Computed values

crystal; symmetry; case; theory; remark; work function [eV]
hexagonal CaIrSn; P-62m; (10-10) surface, film thickness 6.2 Å; DFT-HSE06; doubtful; 3.13
orthorhombic PdNi2B; Cmcm; (010) surface, film thickness 8.3 Å; r2SCAN+rVV10; -; 4.83
Ca3RhIn3Ge2; -; (10-10) film, about 13 Å thick (on the ordered crystal's own axes), with Sr for the outermost Ca; DFT-r2SCAN; -; 2.65
tetragonal PdPtGe; P4/nmm; (100) surface, film thickness 9.6 Å; WC+SOC; -; 4.85
rhombohedral TaRh3; R-3m; (0001) surface, film thickness 17.7 Å; r2SCAN-L; -; 4.86
tetragonal Ni5Cu; P4/mmm; (101) surface, film thickness 7.2 Å; DFT-HSE06; doubtful; 4.08
ZrGe3; -; (001) film, about 10 Å thick, with Hf for the outermost Zr; DFT-PBEsol; -; 4.38
monoclinic TiAlNb2C4; C2/m; (010) surface, film thickness 4.6 Å; HSE12s; -; 4.35
tetragonal Zr2TiGa2; P4/mbm; (100) surface, film thickness 7.0 Å; r2SCAN+D3(BJ)-ATM; -; 3.80
tetragonal Sc5Sb4S; I4/mmm; (110) surface, film thickness 8.6 Å; DFT-r2SCAN; -; 3.93
monoclinic Ba4Sr3Ca2; C2/m; (010) surface, film thickness 6.7 Å; DFT-HSE06; -; 2.41
orthorhombic TaRh2; Cmmm; (010) surface, film thickness 6.0 Å; DFT-r2SCAN; -; 4.79